First-principles data

* zinc-blende BN, antisite boron on the nitrogen sublattice (B_N), charge +3, spin 1/2, about C1 symmetry, nucleus: B with 3 N at 1.52 to 1.57 Å and 1 B at 1.74 Å, 1.74 Å from the atom with the most spin: HSE06 hybrid DFT (remark: this charge is never the stable one; in a test radical the isotropic part was over 25% off the all-electron value) ¹¹B Fermi contact term A_iso 44.9 MHz, ¹¹B anisotropic hyperfine constant b (A∥ = a + 2b) 18.0 MHz